r²SCAN+rVV10 gives the Co adatom on pseudomorphic 2 ML Ag/Mo(110) (remark: a lower site may have been missed; probably depends on the cell's size; the added element's arrangement is assumed) a nearest Ag neighbor distance in the transition-state geometry of the most favorable hop of 2.52 angstrom, a vertical distance above the clean surface's outermost atom at the saddle of the minimum-barrier hop of 2.00 angstrom, a net Bader charge at the saddle point of the lowest-energy hopping path of 0.20 e and an abs(m_s) of the adatom from Hirshfeld partitioning, saddle point of the lowest-barrier hop of 2.17 Bohr magnetons.